DFT results

Within HSE06+D3(BJ), ZrSnSe4 (No. 2) is found to have an electronic density of states near the Fermi level (within about 0.4 eV) of 0.095 states/eV per atom.